- H/Si(100)-(2×1) at one H per dimer atom, reaction Si-H* + BuSH → Si-SBu* + H2 (BuSH = butanethiol), 1.18 nm² supercell: HSE06-D3(BJ)//r²SCAN+rVV10 (remark: r2SCAN+rVV10 missed its lab check on barriers) transition-state energy relative to the adsorbed state 1.72 eV, transition-state energy relative to the separated reactants 1.22 eV
- hydroxylated α-Al2O3 substrate, (0001) face, bridging OH site density 15.3 nm⁻², reaction O-H* + AlMe3 → O-AlMe2* + CH4 (first ligand exchange), 1.37 nm² surface cell: HSE06-D3(BJ)//r²SCAN+rVV10 (remark: r2SCAN+rVV10 missed its lab check on barriers) forward reaction barrier from the adsorbed state 0.86 eV, transition-state energy relative to the separated reactants -0.92 eV, energy barrier of the reverse surface reaction, from adsorbed products 1.93 eV
- clean W(110), reaction Hf(NEtMe)4 → C12H31HfN4* + H* (by C-H scission; Hf(NEtMe)4 = tetrakis(ethylmethylamido)hafnium) at a full inhibitor layer of (dimethylamino)trimethylsilane (bound by SiMe3(NMe2) → SiC5H14N* + ½ H2; 2.0 per nm²), 1.48 nm² supercell: rev-vdW-DF2//r²SCAN+rVV10 (remark: not checked against measurements; its electronic state is in doubt; the inhibitors move aside, over an unknown barrier) transition-state energy relative to the adsorbed state 1.45 eV
- OH-covered SiO2 (101) surface (α-cristobalite model) with 4.9 (Si-O)3Si-OH groups per nm², etch step (*CH2)2(*O)SiF + H(g) → (*CH2)(*O)SiF• + *CH3 (H• breaking the Si-C back bond, from the C side; CH2 in place of two of the site's O neighbours), 1.63 nm² surface cell: ωB97M-V//r²SCAN+rVV10 with a CCSD(T) cluster correction (remark: this method missed its lab check on barriers; semilocal DFT tends to lower or remove radicals' barriers) intrinsic barrier from the adsorbed state 1.42 eV, transition-state energy relative to the separated reactants 1.43 eV, overall activation energy, taken as the largest climb from any state to a later one 1.43 eV
- fluorinated monoclinic HfO2(-111) surface at a F coverage of 18.3 nm⁻², ligand transfer F* + BBr3 → Br* + BFBr2, which hands Br to a top Hf atom (originally bonded to 5 F and 3 O), 1.31 nm² surface cell: rev-vdW-DF2//r²SCAN+rVV10 (remark: r2SCAN+rVV10 missed its lab check on barriers; a lower path may exist; a surface atom is also pulled from its site; the starting site has a lower form; the surface is metastable, as it has a lower form) intrinsic barrier from the adsorbed state 0.73 eV, transition-state energy relative to the separated reactants 0.39 eV, transition-state energy relative to the adsorbed products 0.66 eV
- H-passivated Si(001)-(2×1), reaction AsH3(g) + H* → AsH2* + H2(g) (exchange with a surface group; the two bonds swap partners) at a surface Ge atom next to Si, 2.36 nm² surface cell: HSE06-D3(BJ)//r²SCAN+rVV10 (remark: not checked against measurements) forward reaction barrier from the adsorbed state 1.95 eV, transition-state energy relative to the separated reactants 1.66 eV, energy barrier of the reverse surface reaction, from adsorbed products 2.32 eV, overall energy barrier including desorption (largest rise from any state to a later one) 1.95 eV
- amorphous InGaZnO4 surface bearing 6.9 OH groups per nm², reaction O-SiHCl2* + H2O → O-SiHCl(OH)* + HCl (co-reactant's ligand exchange; following O-H* + SiHCl3 → O-SiHCl2* + HCl; the grafted Si is bonded to one O of the surface), 1.16 nm² surface cell: HSE06-D3(BJ)//r²SCAN+rVV10 (remark: r2SCAN+rVV10 missed its lab check on barriers; a higher saddle may lie on the way; a lower path may exist; one patch of a glass that a learned potential made; the saddle covers only part of the step) forward reaction barrier from the adsorbed state 1.23 eV, transition-state energy relative to the separated reactants 0.45 eV, energy barrier of the reverse surface reaction, from adsorbed products 0.60 eV
- ruthenium (0001) surface with an ordered (2×2) oxygen adlayer in hcp hollows at 1/4 monolayer coverage, reaction MoO2Cl2 → MoOCl2* + O*, 1.01 nm² supercell: r²SCAN+rVV10 (remark: this method missed its lab check on barriers; a higher saddle may lie on the way) transition-state energy relative to the adsorbed state 0.64 eV, transition-state energy relative to the separated reactants -1.86 eV